First-principles data

Crystal, Space group, Theory, Average volume per atom [Å³ per atom]
Ag2CdSnS4, I-42m, r²SCAN, 24.6